Calculated properties

According to r2SCAN+rVV10, CuCrP2Se6 in C2 has a formation enthalpy of -0.34 eV per atom.